Crystal, Space group, Case, Functional, Density of states within about 0.4 eV of the Fermi level [states/eV per atom]
Nb₅Si₃ (niobium silicide), I4/mcm, at 12 GPa, r2SCAN, 0.376
Hf-Nb-Ru-Ir compound Hf₃Nb₃Ru₄Ir₂, P4/mmm, -, PBEsol, 0.960